Calculated properties

* RbNaSc2Cl8 in R-3: r2SCAN+rVV10 effective mass of electrons in the (001) plane 17 m0, electron effective mass along c 30 m0
* C14H17IO3 in P-1, #2: r2SCAN+rVV10 effective electron mass at 15° to the [110] direction 7.6 m0, effective electron mass at 23° to the [1−10] direction 12 m0, electron effective mass at 12° from the normal to the ab plane 24 m0